{"formula": "clean Ru(0001)", "case": "C atom (bonded to F, and to 3 Ru of the surface) of intact adsorbed CF, θ = 0.99 nm⁻²", "xc": "r²SCAN+rVV10", "C-F bond distance [Å]": 1.33, "C(adsorbate)-Ru(surface) bond distance [Å]": 2.01, "height above the topmost non-hydrogen atom of the adsorbate-free surface [Å]": 1.2}
{"formula": "bare NiAl(110) surface", "case": "C atom (in CF; bonded to F, and to 2 Ni and 2 Al of the surface) of reacted CF2 (split into CF (on Al and Ni) and F (on Al)), θ = 1.08 nm⁻²", "xc": "r²SCAN+rVV10", "remark": "other products may be lower", "C-F bond distance [Å]": 1.38, "C(adsorbate)-Ni(surface) bond distance [Å]": 1.90, "C(adsorbate)-Al(surface) bond distance [Å]": 2.15, "height above the topmost non-hydrogen atom of the adsorbate-free surface [Å]": 0.9}
{"formula": "Ir(111), with a quarter layer of O in fcc hollows (2×2)", "case": "C atom (in CF; bonded to F, and to O and Ir of the surface) of reacted CF2 (split into CF (on Ir and O) and F (on Ir)), coverage 0.98 per nm²", "xc": "r²SCAN+rVV10", "remark": "other products may be lower", "C-F bond distance [Å]": 1.32, "C(adsorbate)-O(surface) bond distance [Å]": 1.24, "C(adsorbate)-Ir(surface) bond distance [Å]": 1.98, "height above the topmost non-hydrogen atom of the adsorbate-free surface [Å]": 0.7}
{"formula": "gaseous difluorocarbene (CF2)", "case": "C atom (bonded to 2 F), isolated molecule", "xc": "r²SCAN+rVV10", "C-F bond distance [Å]": 1.30}